DFT results

crystal & symmetry & theory & volume [Å³ per atom] \\
\hline
BiIrMo$_3$O$_{12}$ & P2$_1$/c, monoclinic & r2SCAN meta-GGA & 18.6 \\